Task: estimate the r2SCAN+rVV10 result for the band of the bend of GeH bonded to Ge and two Si (2 modes per cell) at the reacting site after the step SiH3CH3(g) → SiH2CH3* + H* (at the two atoms of one dimer (bare Ge and bare Ge)) on Si(001)-2×1 with all other surface sites capped by H (cell covering 2.4 square nanometres) (remark: the product may have lower forms).
Answer: min. harmonic freq. in the band 559 cm-1 and harmonic wavenumber of the highest mode in the band 571 cm-1

Q: What does r2SCAN+rVV10 give for an anatase cell of 8 TiO2 units with bismuth replacing 1 of the titanium atoms and 1 H in the interstices (energetically preferred among sampled configurations, mechanically free) (remark: this method missed its lab check; these methods wrongly put other TiO2 phases below rutile)?
A: The energy with the rutile phase taken as zero is -6.1 meV per formula unit.

Q: What does RPBE ΔSCF on r2SCAN+rVV10 geometries give for a surface Ru atom (bonded to 2 H and 9 Ru, and to C of the adsorbate; 0.2 Å above the adsorbate-free surface's top heavy atom) beside reacted CF2 (turned into CHF2 (with H from the slab, on Ru)) on Ru(0001) with 1 ML of H in fcc sites (coverage = 0.99/nm2) (remark: its lab check passed, but had no case like this; other products may be lower)?
A: The Ru 3d5/2 core-level binding energy (CLBE, Fermi-level reference, aligned to one measured peak) is 279.88 eV and the Ru 3d5/2 binding energy shift relative to the substrate peak is -0.11 eV.

Q: What does DFT (PBEsol) give for Ta3B2 (P4/mbm) (remark: not checked against measurements)?
A: The Sharvin conductance per unit area through the (001) plane is 0.638 ×10¹⁵ S/m², the Sharvin conductance per unit area through the (100) plane is 0.475 ×10¹⁵ S/m², the Sharvin conductance per unit area through the (110) plane is 0.461 ×10¹⁵ S/m², the Sharvin conductance per unit area through the (101) plane is 0.588 ×10¹⁵ S/m², the Sharvin conductance per unit area through the (111) plane is 0.560 ×10¹⁵ S/m² and the orientation-averaged ballistic conductance per unit area is 0.518 ×10¹⁵ S/m².

Q: What does transition-state theory on rev-vdW-DF2//r2SCAN+rVV10 give for the reaction WF6 → WF5* + F* at a full inhibitor layer of bis(dimethylamino)dimethylsilane (bound by SiMe2(NMe2)2 → SiC4H12N* + C2H6N*; 1.1 per nm²), less one molecule per cell, on pristine (100) surface of TiN (1.78 nm² slab cell, gas phase at 10 Pa) (remark: not checked against measurements; its electronic state is in doubt; with estimated vibrations)?
A: The activation energy for reaction out of the adsorbed state from the Arrhenius equation at 400 °C is 0.65 eV, the log10 of the forward rate constant from the adsorbed state (s⁻¹) at 400 °C is 8.4, the log10 kr (reverse reaction, kr in s⁻¹) at 400 °C is 0.8 and the log10 γ (γ = reaction probability per collision) at 400 °C is 0.0.

Task: estimate the LAK on r2SCAN geometries result for a Zn atom (bonded to 5 O; 3.02 Å from the defect) at interstitial H (charge +1; as a hydroxyl; nearest metals In at 2.5 Å, In at 2.7 Å, In at 2.7 Å, Zn at 2.8 Å and Zn at 3.0 Å) in a-InGaZnO (In:Ga:Zn = 5:1:6) (remark: such values missed their lab check; a learned potential made the glass).
Answer: ⁶⁷Zn C_Q -22.2 MHz

Q: What does r2SCAN-D4/SMD//B3LYP-D4 with no outer waters give for the aqueous equilibrium [Ce(H2O)8]³⁺ + NH3 ⇌ [Ce(NH3)(H2O)8]³⁺ (remark: the same calculation in ωB97M-V/SMD missed its lab check; the method's mean absolute error on like measurements is 8.8 log units; Ce's f orbital was held fixed, which can move it by several kJ/mol)?
A: The log10 of the complex formation constant at 25 °C is 0.7.

Task: estimate the PBE0-D4//rev-vdW-DF2 result for the sublimation of crystalline Mo2O2Cl8 as intact molecules (molecular crystal, space group P-1, Z = 1 in the primitive cell) (remark: the same calculation in rev-vdW-DF2 missed its lab check on differences between like compounds).
Answer: sublimation energy at 0 K without ZPE 108.3 kJ mol⁻¹, enthalpy change on sublimation at 298 K 103.3 kJ mol⁻¹ and DFT-D4 dispersion term in the electronic sublimation energy 133.8 kJ mol⁻¹

Q: What does PW6B95-D3(BJ)//ωB97X-D3(BJ) give for the pre-reactive complex of WOCl4 and H2O in their gas-phase addition to form W(OH)2Cl4 (spin singlet) (remark: not checked against measurements)?
A: The ΔH_298 with respect to the isolated reactants is -57.9 kJ mol⁻¹.

Q: What does r2SCAN+rVV10 give for a single Mo adatom at a close-packed Mo(110) step with Al occupying half of the edge sites in alternation (remark: this method missed its lab check on metal adatoms; the slab's magnetism may be an artefact; the added element's arrangement is assumed; one such structure, met by chance)?
A: The Ead from the free atom, after surface incorporation or rearrangement is -5.555 eV.

Q: What does ωB97M-V//ωB97X-D3(BJ) give for gaseous SiH3F (name: fluorosilane) (remark: not checked against measurements)?
A: The adiabatic ionisation energy (cation relaxes to weakly associated fragments) is 11.08 eV.

Task: estimate the HSE06 ΔSCF on r2SCAN+rVV10 geometries result for a surface Hf atom (bonded to 6 O, and to I of the adsorbate; 3.1 Å below the adsorbate-free surface's top heavy atom) beside intact adsorbed HfI4 on amorphous HfO2 surface with OH at an areal density of 6.7 nm⁻² (coverage = 0.84/nm2) (remark: its lab check passed, but had no case like this; one small patch, and a learned potential made the glass; less sure for a transition metal in a compound).
Answer: Hf 4f7/2 binding energy shift relative to the substrate peak 0.44 eV

Task: estimate the r2SCAN meta-GGA result for the H-vacancy pair (H_i–V_Ga) in CuAu-I ordered In0.5Ga0.5As (P-4m2) (-2 charge state, (001) monolayer superlattice of In and Ga planes approximating the largely random alloy).
Answer: q_Bader(Ga) averaged over 2 atoms 4.2 Å from the defect center 0.64 e, q_Bader(In) averaged over 2 atoms 4.2 Å from the defect center 0.67 e, q_Bader(In) averaged over 2 atoms 4.6 Å from the defect center 0.68 e and Ga Bader charge (one atom, 4.7 Å from the defect center) 0.65 e

Q: What does DD-r2SCAN give for the vacancy-F pair (V_O–F_O) in α-Al2O3 (R-3c) (lowest-energy configuration for each charge state) (remark: the supercell may bias an open shell's anisotropy; not checked against measurements)?
A: The lowest eigenvalue of the elastic dipole tensor in charge state 0 (positive for lattice expansion) is -1.7 eV, the median of the three elastic dipole tensor eigenvalues for the defect with charge 0 (positive when the crystal tends to expand) is 3.4 eV and the maximum eigenvalue of the elastic dipole tensor Pij for q = 0 (positive = expansive) is 17.0 eV.

Q: What does r2SCAN+rVV10 give for polar orthorhombic (Pca21) HfO2 with Sc on 6.25% of the cation sites and compensating vacancies on 1.56% of the O sites ((111) film at -3% biaxial strain, one quasi-random Hf30Sc2O63 cell)?
A: The cell volume per cation is 32.01 Å3, the average polar anion displacement relative to the fluorite structure is 0.288 Å and the in-plane film stress, averaged over the two in-plane directions (tensile > 0) is -13.5 GPa.

Q: What does HSE06 on r2SCAN+rVV10 geometries give for KTaO3 perovskite ((001) film at +2% biaxial strain, space group Amm2) (remark: not checked against measurements)?
A: The computed energy band gap is 3.8 eV.

Q: What does r2SCAN-D4//ωB97X-D3(BJ) give for the gas-phase dissociative ionization e⁻ + BCl2(OEt) → BCl2⁺ + OEt + 2 e⁻ (remark: not checked against measurements; a structure keeps a stray imaginary mode)?
A: The thermodynamic threshold energy at 0 K is 12.91 eV.

Task: estimate the RPBE ΔSCF on r2SCAN+rVV10 geometries result for a C atom (bonded to H and 2 C, and to O of the surface) of intact adsorbed aniline on Ir(111) with one fcc-bound O atom per four top-layer Ir atoms (2×2 periodicity) (coverage = 0.98/nm2) (remark: its lab check passed, but had no case like this; a bond of the surface opens).
Answer: C 1s core-level binding energy (CLBE, Fermi-level reference, aligned to one measured peak) 285.65 eV

Q: What does r2SCAN+rVV10 give for the reaction Si-O + H2 → Si-H + H-O of one molecule with one Si-O bond in borophosphosilicate glass with a 3:2:14 molar ratio of boron to phosphorus to silicon (model composition Si28B6P4O75) (product structure from scission of a representative 1.62 Å bond in a 136° Si–O–Si bridge, target Si originally bound to 4 O, departing O to 2 Si) (remark: the glass is a bond-switching model)?
A: The d(Si–O) between the attacked and leaving atoms is 2.77 Å, the Si–H distance (attacked atom to the molecule's attacking atom) is 1.46 Å, the distance between the attacking H of the molecule and the transferred H is 3.06 Å and the distance between the leaving O and the transferred H is 0.97 Å.

Task: estimate the RPBE on rescaled r2SCAN geometries result for a suspended (001)-oriented film, 0.61 nm in thickness, of TiAl (P4/mmm) (indices of the four-atom cell, 3 atomic layers, both faces Al-terminated, 300 K, current along [100]) (remark: not checked against measurements).
Answer: ballistic conductance per unit width 2.89 G₀/nm, ballistic electrical conductance divided by cross-section area 0.364 ×10¹⁵ S/m², per-area ballistic conductance ratio (G/A)/(G/A)_bulk 0.428 and relative conductivity σ/σ_bulk (constant-τ approximation, same τ for both) 0.391

Task: estimate the r2SCAN + Landauer transport result for Al replacing Ru at an asymmetric grain boundary of CsCl-type RuAl (Σ = 75, boundary planes (3 -4 0) and (2 -11 10), misorientation angle 52.2°) (most favorable arrangement found at an antisite density of 3.0 nm⁻²) (remark: this method missed its lab check on pure metals' clean boundaries).
Answer: Sharvin-corrected specific resistance 2.06 fΩ m², mean electron reflectance with the (3 -4 0) grain as the incident side 73.6 %, mean electron reflectance with the (2 -11 10) grain as the incident side 73.7 % and Landauer conductance divided by cross-sectional area 0.3580 ×10¹⁵ S/m²

Q: What does transition-state theory on ωB97M-V//PBE0-D3(BJ) give for the gas-phase reaction SbH2(NiPr2) → SbH2(NHiPr) + propene (remark: not checked against measurements)?
A: The log10 k∞ (s⁻¹) at 200 °C is -16.2, the log10 k∞ (s⁻¹) at 300 °C is -11.0 and the log10 k∞ (s⁻¹) at 400 °C is -7.4.

Task: estimate the r2SCAN meta-GGA result for an O atom (bonded to 4 Zn; 3.92 Å from the defect) at an O vacancy (charge 0; the missing O was bonded to 2 Ga and 1 Zn; nearest metals Ga at 1.6 Å, Ga at 1.6 Å, Zn at 2.9 Å, Zn at 3.4 Å and Zn at 3.4 Å) in a-GaZnO (Ga:Zn = 1:2) (remark: such values missed their lab check; a learned potential made the glass; includes a lasting rearrangement of the glass).
Answer: ¹⁷O quadrupole coupling C_Q (eQV_zz/h) 4.58 MHz and ηQ 0.14

Q: What does HSE06 on r2SCAN+rVV10 geometries give for (Y,Gd):ZrO2, tetragonal P42/nmc, 6.25% Y plus 6.25% Gd cation-site substitution with compensating vacancies on 3.12% of O sites (fully relaxed Zr28Y2Gd2O62 supercell, one special quasi-random structure) (remark: not checked against measurements; a more distorted form of the stress-free polar phase is lower; 4f levels left out)?
A: The highest occupied level relative to that of the polar Pca2_1 phase, aligned at the anions is -0.03 eV and the E_CBM − E_CBM(polar Pca21 phase), aligned at the anions is 0.55 eV.

Q: What does r2SCAN+rVV10 with PBEsol's Born charges and ε∞ give for the Ruddlesden-Popper phase Ca4Ti3O10 (stress-free, space group P21/c, the ideal Ruddlesden-Popper cell's axes a ≤ b, single domain at 0 K and fixed strain) (remark: this method missed its lab check; the Ruddlesden-Popper cell can't hold tilts that may lower it)?
A: The lowest principal static dielectric constant is 33.7, the middle eigenvalue of the static dielectric tensor is 157 and the largest principal zero-frequency dielectric constant is 176.

Task: estimate the PBE0-D3(BJ)/SMD//B3LYP-D4 with no outer waters result for the aqueous conversion of [FeF2(H2O)4] (octahedral, quintet) to [FeF2(H2O)2] (tetrahedral, quintet) (H₂O(l) used to balance the equation) (remark: not checked against measurements).
Answer: standard ΔG at 25 °C 2.2 kJ mol⁻¹

Q: What does ωB97X-D3(BJ) give for the product complex of the gas-phase ligand exchange Pt(CH2CHCH2)2 + SiH2Cl2 → Pt(CH2CHCH2)Cl + SiH2ClCH2CHCH2 (singlet)?
A: The entropy relative to the separated reactants at 298 K and 1 bar is -164.1 J/(mol K) and the Hirshfeld charge of the first reactant fragment is 0.32 e.

Task: estimate the r2SCAN+rVV10 result for CoCp2 adsorbed on amorphous SiO2 with 4.1 Si-CH3 per nm² (intact molecule, surface coverage 0.69 nm^-2) (remark: one small patch, and a learned potential made the glass).
Answer: sum of the net atomic Bader charges over the adsorbate 0.01 e, adsorption-induced vacuum level shift 0.08 eV and size of the Hirshfeld-partitioned spin moment on the adsorbed species 0.99 Bohr magnetons

Q: What does DFT (PBEsol) give for Al0.67Sc0.33N (wurtzite), Ge content 12.5% of cation sites, compensating cation vacancies 4.17% of cation sites (fully relaxed Al24Sc16Ge6N48 supercell, one special quasi-random structure) (remark: not checked against measurements)?
A: The lattice constant a is 3.277 Å and the c lattice parameter is 5.006 Å.

Task: estimate the RPBE//PBE0-D3(BJ) result for the gas-phase reaction CH3CH(CH3)CH(CH3)CH3 → 2 CH3CHCH3 (remark: not checked against measurements).
Answer: enthalpy of reaction at 298 K 271.6 kJ mol⁻¹

Q: What does r2SCAN+rVV10//rev-vdW-DF2 give for the reaction Ir(EtCp)* → Ir(cyclo[C(CHCH3)CHCHCHCH])* + H* on Al/Ir-terminated IrAl(110) (remark: the same calculation in rev-vdW-DF2 missed its lab check)?
A: The activation energy from the adsorbed reactant is 0.63 eV.

Task: estimate the r2SCAN meta-GGA result for an O atom (bonded to 2 In and 1 Ga at 1.80 to 2.19 Å) in amorphous In-Ga-Zn oxide (In:Ga:Zn = 2:1:1) (defect-free, quenched sample 7) (remark: such values missed their lab check; a learned potential made the glass).
Answer: ¹⁷O quadrupole coupling C_Q (eQV_zz/h) 5.60 MHz and ηQ 0.58